formula; space group; system; method; remark; result
Sc2I3; C2/m, #12; V(I)⁰ defect (site 1 of 3), periodic cell with 30 atoms; r2SCAN+D3(BJ); -; "net spin moment of the cell 1 μB; largest spin moment on one atom 0.256 μB"
(100) Ta5Pt surface; C2/m, #12; 14.4 Å slab; HSE06; -; work function 4.1 eV
PbBi2Te3Se; Pm; -; mBEEF; doubtful: it includes the strain energy of another functional's geometry; energy of mixing from PbBi2Te4 and PbBi2Se4 in the R-3m structure 7.736 meV/atom
(010) In2AlNP2 surface; Imm2, #44; 9.8 Å slab; HSE06; -; electron affinity 4.1 eV
Ta10Ge7; P-31m, #162; -; r2SCAN+SOC; -; density of states within about 0.4 eV of the Fermi level 0.428 states/eV per atom
MoNi2Si2; P4/mbm, #127; -; HSE06; doubtful: it includes the strain energy of another functional's geometry; formation energy -0.5 eV per atom
Ag3P11; Cm, #8; Sn(P) defect (site 5 of 7), 1/22 substitution; HSE06; -; "calculated widest gap near the Fermi level 0.870 eV; calculated gap between filled and empty levels 0.000 eV"
Ba2ScBiO6; R-3, #148; V(O)⁰ defect, 30 atoms per supercell, pure elements as reference; optPBE-vdW; doubtful: it includes the strain energy of another functional's geometry; formation energy 2.4 eV
SrCaAg2F8; I422, #97; -; BEEF-vdW; -; calculated band gap 0.0 eV
CaHgSn; P63mc; (10-10) surface, 16.6 Å film; LDA; -; work function 4.4 eV
YRhPO; P4/nmm, #129; -; PBEsol; -; volume 15 Å³ per atom
TiMoS2Se2; P3m1, #156; V(Mo)⁰ defect, 24 atoms per supercell, pure elements as reference; r2SCAN+D3(BJ); doubtful: the cell, or its vacuum, may be too small for this result; formation energy 5.6 eV
CoCu2Al3; P3m1, #156; -; r2SCAN+rVV10; -; "density of states within about 0.2 eV of the Fermi level 0.416 states/eV per atom; spin polarisation near the Fermi level -20.75 %; largest spin moment on one atom 1.057 μB"
Mo3Se3I; R-3; neutral Se-on-I antisite, 28-atom cell; BEEF-vdW; -; density of states within about 0.4 eV of the Fermi level 0.553 states/eV per atom
NaSr2InBr6; R3, #146; V(Br)⁰ defect (site 1 of 2), 30 atoms per supercell, pure elements as reference; HSE06; doubtful: it includes the strain energy of another functional's geometry; formation energy 3.9 eV
In2Au2Sn; P-3m1, #164; -; MACE-MPA-0 (machine-learned potential); -; lowest optical phonon at the zone centre (negative if imaginary) 36.36 cm⁻¹
MgAu3Zn4; C2/m; (010) surface, 9.1 Å film; PBEsol; -; surface energy 1.2 J/m²
(110) MnFe2CoPt2 surface; P4mm, #99; 3.7 Å slab; PBEsol+SOC; -; surface energy 2.5 J/m²
PtS; P42/m, #84; Ru(Pt) defect (site 3 of 3), 12.5% Ru substitution; r2SCAN; -; "lattice constant a 6.394 Å; lattice constant c 6.703 Å; mean distance from the doped site to its 4 nearest neighbours 2.349 Å; change in volume per atom -0.444 %"
Ga2Te5; I4/m; Cu substituting for Te (4-fold site), 1 in 20; PBEsol; doubtful; substitution energy 0.8 eV
YScN2; R3m, #160; N(i)⁰ defect, 48 atoms per supercell, pure elements as reference; HSE06; doubtful: it includes the strain energy of another functional's geometry; formation energy 2.9 eV
wolframite InNbO4; -; P(In) defect, 1/4 substitution; HSE06; -; "calculated widest gap near the Fermi level 2.604 eV; calculated gap between filled and empty levels 2.604 eV"
TaRh2; Cmcm; (001) surface, 7.8 Å film; PBEsol; -; surface energy 2.9 J/m²
VMnCo6; Amm2, #38; -; MACE-MPA-0 (machine-learned potential); -; volume 11 Å³ per atom
ZrNi5Al4; P4/mmm, #123; -; PBEsol; -; formation energy -0.6 eV per atom
Ca3PdAl3Ge2; P31m, #157; -; r2SCAN; -; "lattice constant a 6.948 Å; lattice constant c 4.389 Å"
Ag12CuAu; Cmmm, #65; -; PBEsol; -; volume 16 Å³ per atom
(110) CrIr2Zn surface; P4/mmm, #123; 9.6 Å slab; LDA; doubtful: it includes the strain energy of another functional's geometry; surface energy 3.0 J/m²
LiLaGe2; Pnma; As substituting for Ge (4-fold site), 1 in 16; MACE-MPA-0 (machine-learned potential); -; substitution energy -0.5 eV
ordered In0.25Ga0.75N; P3m1, #156; Sn(Ga) defect (site 3 of 6), 1/18 substitution; r2SCAN; -; calculated gap between filled and empty levels 0.000 eV
GeS2; Fdd2; Ir substituting for Ge (site 1 of 2), 8.33% Ir; r2SCAN+D3(BJ); -; "net spin moment of the cell 1 μB; largest spin moment on one atom 0.386 μB"
ordered Mg0.625Zn0.375; C2/m, #12; Ga(Zn) defect (next to 8 Mg and 4 Zn), 1/12 substitution; TM; doubtful: it includes the strain energy of another functional's geometry; substitution energy -0.2 eV